We ran r²SCAN on SnWO4 (space group P213) (element: O) and found that its mean O 1s core-level shift due to screening is 1.40 eV.
When nitronium nitrate (N2O5) is calculated with r²SCAN, the mean O 1s core-level shift due to screening is 2.49 eV.